First-principles data

crystal; case; theory; remark; adsorption energy penalty vs. the clean surface (positive = weaker binding) [eV]
H2O2 adsorbed on the Rh(111) surface with 1.9 preadsorbed EtCp ligands per nm²; 1.57 nm² of surface per periodic cell; r²SCAN+rVV10//rev-vdW-DF2; "the same calculation in rev-vdW-DF2 missed its lab check on clean surfaces; an adsorbed state may be short-lived; the slab's lower magnetic state isn't used; the clean surface's cell may differ in width"; 0.04